Formula & Symmetry & Method & Theoretical largest gap near E$_{F}$ [eV] & Theoretical HOMO-LUMO energy gap ΔE$_{HL}$ [eV] \\
\hline
InN$_{5}$Sc$_{4}$ & I4/mmm & GGA-PBE & 0.236 & 0.236 \\